{"formula": "chlorinated monoclinic HfO2(-111) slab with a terminal Cl density of 2.3 nm⁻² and a bridging Cl density of 6.9 nm⁻²", "case": "reaction Cl* + RuO4 → RuO4Cl* (bound by one of its O in the place of that Cl), at a gas pressure of 10 Pa, in a 1.31 nm² simulation cell", "xc": "transition-state theory on rev-vdW-DF2//r2SCAN+rVV10", "remark": "this method missed its lab check on sticking probabilities; includes the strain of a crowded layer; the product can fall back, so it assumes a further step that takes 1 s", "log10 of the net rate per site in s⁻¹, ignoring competing reactions (150 °C)": -20.8, "log10 of the net rate per site in s⁻¹, ignoring competing reactions (250 °C)": -19.2, "log10 of the net rate per site in s⁻¹, ignoring competing reactions (350 °C)": -18.0, "log10 of the net rate per site in s⁻¹, ignoring competing reactions (450 °C)": -17.2}